DFT results

atomic I adsorbed on Rh(111) precovered with 1.9 (Cp) per nm², 1.57 nm² cell
functional: rev-vdW-DF2
q_Bader(ads): -0.12 e
Δφ on adsorption: -0.04 eV
highest harmonic wavenumber of the adsorbate: 117 cm-1

Ru(Me-amd)2(CO)2 adsorbed on Ru(0001) precovered with 15.7 Zn per nm², 1.59 nm² cell, Me-amd: N,N'-dimethylacetamidinate
functional: rev-vdW-DF2
q_Bader(ads): -0.07 e
Δφ on adsorption: -0.35 eV
highest harmonic wavenumber of the adsorbate: 3046 cm-1

incoming H atom adsorbed on Ir(111) with 5.8 N per nm² already on the surface, 1.03 nm² cell
functional: rev-vdW-DF2
q_Bader(ads): -0.05 e
Δφ on adsorption: -0.01 eV
highest harmonic wavenumber of the adsorbate: 2114 cm-1

MoO2Cl2 on NH2/H-terminated GaN(10-10), one NH2 per top Ga and one H per top N, coverage 1.01 per nm², intact
functional: r2SCAN+rVV10
total Bader charge summed over the adsorbate atoms, net of nuclear charge: -0.29 e
adsorption-induced vacuum level shift: 1.82 eV

Al(C2H5)Cl adsorbate on the Al/Ru-terminated RuAl(110) facet
functional: rev-vdW-DF2
q_Bader(ads): 0.48 e
work function shift on adsorption at 1 adsorbate per 1.01 nm²: -0.24 eV
highest harmonic wavenumber of the adsorbate: 2994 cm-1

atomic H adsorbed on Si-terminated NbSi2(10-12) precovered with 5.9 C per nm², 1.53 nm² cell
functional: rev-vdW-DF2
remark: the surface itself rearranges; the layer rearranges into a lower form than its reference; the layer has a lower arrangement that the search missed; the search may have missed a lower arrangement of the layer; the layer is metastable
q_Bader(ads): -0.54 e
Δφ on adsorption: -0.02 eV
highest harmonic wavenumber of the adsorbate: 1256 cm-1

Sc(acac)3 adsorbed on Al/Sc-terminated Al3Sc(111) precovered with 10.3 Sc per nm², 2.03 nm² cell, acac: acetylacetonate
functional: rev-vdW-DF2
remark: the surface itself rearranges; it may split as it lands
q_Bader(ads): -8.14 e
Δφ on adsorption: -0.43 eV
highest harmonic wavenumber of the adsorbate: 3011 cm-1

Hf(CH2)(CH3)Cp2 adsorbed on Si-terminated HfSi(210) (axes b < c < a)
functional: rev-vdW-DF2
q_Bader(ads): -0.94 e
work function shift on adsorption at 1 adsorbate per 2.14 nm²: -0.76 eV
highest harmonic wavenumber of the adsorbate: 3154 cm-1

CH2CHCH2/NiAl(100) (Al-terminated)
functional: rev-vdW-DF2
q_Bader(ads): -1.95 e
work function shift on adsorption at 1 adsorbate per 1.0 nm²: 0.09 eV
highest harmonic wavenumber of the adsorbate: 2944 cm-1

AlCl3 adsorbed on Al-terminated θ-CuAl2(001) precovered with 2.2 Me-amd per nm², 1.83 nm² cell, Me-amd: N,N'-dimethylacetamidinate
functional: rev-vdW-DF2
remark: the layer has a lower arrangement that the search missed
q_Bader(ads): -1.21 e
Δφ on adsorption: 0.84 eV
highest harmonic wavenumber of the adsorbate: 430 cm-1

BH3 on acac-precovered Mo(110) (2.3 acac/nm²), 1.75 nm² cell, acac: acetylacetonate
functional: rev-vdW-DF2
remark: the layer has a lower arrangement that the search missed
q_Bader(ads): -0.74 e
Δφ on adsorption: -0.05 eV
highest harmonic wavenumber of the adsorbate: 2106 cm-1

bare m-HfO2(001) with adsorbed TaCl5, coverage 0.95 per nm², intact
functional: r2SCAN+rVV10
remark: the surface is metastable, as it has a lower form; at best metastable, as a reacted form is lower in r2SCAN+rVV10
total Bader charge summed over the adsorbate atoms, net of nuclear charge: -0.26 e
adsorption-induced vacuum level shift: 0.21 eV

Hf(NH3)F2 adsorbate on the Hf/N-terminated HfN(100) facet
functional: rev-vdW-DF2
remark: some starts fell apart, so it may be short-lived
q_Bader(ads): -0.26 e
work function shift on adsorption at 1 adsorbate per 1.03 nm²: -0.91 eV
highest harmonic wavenumber of the adsorbate: 3439 cm-1

SiH2(NEt2)2 adsorbed on a free monolayer of WS2, coverage 0.72 per nm², intact
functional: r2SCAN+rVV10
total Bader charge summed over the adsorbate atoms, net of nuclear charge: 0.01 e
adsorption-induced vacuum level shift: 0.16 eV

MoO2Cl2 on the fluorinated anatase TiO2(001) surface (terminal F, 4.7 per nm²), coverage 0.78 per nm², intact
functional: r2SCAN+rVV10
remark: the real surface's reconstruction is left out
total Bader charge summed over the adsorbate atoms, net of nuclear charge: -0.05 e
adsorption-induced vacuum level shift: -0.28 eV

ZrCp2Cl adsorbed on Si-terminated ZrSi2(021) (axes c < a < b)
functional: rev-vdW-DF2
q_Bader(ads): 0.20 e
work function shift on adsorption at 1 adsorbate per 1.53 nm²: -1.05 eV
highest harmonic wavenumber of the adsorbate: 3156 cm-1

CH adsorbate on a tetragonal WSi2(112) slab with Si termination and a pre-existing Cl adlayer of 4.8 atoms nm⁻², 1.24 nm² cell
functional: rev-vdW-DF2
q_Bader(ads): -1.68 e
Δφ on adsorption: -0.02 eV
highest harmonic wavenumber of the adsorbate: 3013 cm-1

PF3 on the Si-terminated PtSi(011) surface (axes b < a < c) with a precoverage of 12.7 Pt per nm², 1.58 nm² cell
functional: rev-vdW-DF2
remark: the surface itself rearranges; the layer rearranges into a lower form than its reference; an adsorbed state may be short-lived; the layer has a lower arrangement that the search missed; the layer is metastable
q_Bader(ads): 0.14 e
Δφ on adsorption: 0.06 eV
highest harmonic wavenumber of the adsorbate: 832 cm-1

SiHCH3/MoSi2(110) (tetragonal phase, Mo/Si-terminated)
functional: rev-vdW-DF2
q_Bader(ads): -0.24 e
work function shift on adsorption at 1 adsorbate per 1.25 nm²: -0.29 eV
highest harmonic wavenumber of the adsorbate: 3042 cm-1

SiH3SiH2SiH2 adsorbate on the Si/Ti-terminated Ti5Si3(0001) facet
functional: rev-vdW-DF2
remark: the program warned about an electronic state; an adsorbate has partly split; some starts fell apart, so it may be short-lived
q_Bader(ads): -1.39 e
work function shift on adsorption at 1 adsorbate per 1.44 nm²: 0.23 eV
highest harmonic wavenumber of the adsorbate: 2096 cm-1

Ni(CO)4 adsorbed on Ni/Si-terminated NiSi(111) precovered with 6.9 CO per nm², 1.16 nm² cell
functional: rev-vdW-DF2
remark: the surface itself rearranges
q_Bader(ads): -0.01 e
Δφ on adsorption: -0.20 eV
highest harmonic wavenumber of the adsorbate: 2103 cm-1

SiCl2N(C(CH3)(NCH3))(CH3) adsorbed on the mixed Co/Si-terminated CoSi2(110) surface
functional: rev-vdW-DF2
q_Bader(ads): -0.99 e
work function shift on adsorption at 1 adsorbate per 1.21 nm²: -0.62 eV
highest harmonic wavenumber of the adsorbate: 3061 cm-1

MeOH adsorbed on Ge(111), with one Cl on each top Ge atom, coverage 0.80 per nm², intact
functional: r2SCAN+rVV10
total Bader charge summed over the adsorbate atoms, net of nuclear charge: -0.01 e
adsorption-induced vacuum level shift: 0.22 eV

SiHCl3 adsorbed on Si-terminated NiSi2(111) precovered with 7.8 CO per nm², 1.15 nm² cell
functional: rev-vdW-DF2
remark: the surface itself rearranges; the layer rearranges into a lower form than its reference; the layer is metastable
q_Bader(ads): 0.04 e
Δφ on adsorption: -0.45 eV
highest harmonic wavenumber of the adsorbate: 2237 cm-1

NH2 on Ru/Si-terminated CsCl-type RuSi(110) precovered with 10.3 Si atoms per square nanometre, 0.97 nm² cell
functional: rev-vdW-DF2
q_Bader(ads): -0.74 e
Δφ on adsorption: -0.39 eV
highest harmonic wavenumber of the adsorbate: 3509 cm-1

SiH2Cl adsorbed on Cl-precovered (8.9 nm⁻²) Si-terminated Mo3Si(110), 1.35 nm² cell
functional: rev-vdW-DF2
q_Bader(ads): 0.17 e
Δφ on adsorption: 0.02 eV
highest harmonic wavenumber of the adsorbate: 2195 cm-1

SiHCl3 on N(CH3)2-covered, Si-terminated TaSi2(10-12) (N(CH3)2 coverage 3.9 nm⁻²), 1.53 nm² cell
functional: rev-vdW-DF2
q_Bader(ads): -0.01 e
Δφ on adsorption: 0.18 eV
highest harmonic wavenumber of the adsorbate: 2217 cm-1

Zr(NEtMe)4 adsorbed on bare Pd(111), coverage 0.61 per nm², intact
functional: r2SCAN+rVV10
total Bader charge summed over the adsorbate atoms, net of nuclear charge: 0.48 e
ΔΦ: -1.56 eV

H2O2 adsorbed on fluorinated bixbyite In2O3(111), with 3.4 bridging F per nm², coverage 0.56 per nm², intact
functional: r2SCAN+rVV10
total Bader charge summed over the adsorbate atoms, net of nuclear charge: 0.00 e
adsorption-induced vacuum level shift: 0.18 eV

CH3N(CH2)CH2 on η2-CuAl(001) with mixed Al/Cu termination (cell axes ordered b < c < a)
functional: rev-vdW-DF2
q_Bader(ads): -1.51 e
work function shift on adsorption at 1 adsorbate per 1.23 nm²: -0.37 eV
highest harmonic wavenumber of the adsorbate: 3014 cm-1

ZrCp(NMe2)3 adsorbed on bare hexagonal La2O3(0001), coverage 0.83 per nm², intact
functional: r2SCAN+rVV10
total Bader charge summed over the adsorbate atoms, net of nuclear charge: -0.10 e
adsorption-induced vacuum level shift: -0.13 eV

Co(tmeda)Cl2 adsorbed on Co/Si-terminated CoSi(100) precovered with 2.6 N(CH3)2 per nm², 1.56 nm² cell, tmeda: tetramethylethylenediamine
functional: rev-vdW-DF2
remark: an adsorbed state may be short-lived
q_Bader(ads): -0.82 e
Δφ on adsorption: -0.23 eV
highest harmonic wavenumber of the adsorbate: 3087 cm-1